Calculated properties

PBEsol on HSE06 geometries run on α-alumina (#167), pair made of Ga replacing Al and an Al vacancy, charge -1, spin 1, about C1 symmetry, nucleus: Al with 6 O at 1.83 to 1.96 Å, 1.87 Å from the atom with the most spin (remark: the isotropic part lacks core polarization) finished: ²⁷Al Fermi contact coupling A_iso = -9.36 MHz, axial part b of the aluminum-27 hyperfine interaction (A∥ = A_iso + 2b) = 0.44 MHz
r2SCAN on HSE06 geometries run on wurtzite aluminum nitride, pair made of Be replacing Al and Li replacing Al, charge -1, spin 1, about C1 symmetry, nucleus: Al with 4 N at 1.85 to 1.92 Å, 3.09 Å from the atom with the most spin (remark: the isotropic part lacks core polarization) finished: ²⁷Al Fermi contact coupling A_iso = -12.3 MHz, axial part b of the aluminum-27 hyperfine interaction (A∥ = A_iso + 2b) = 0.37 MHz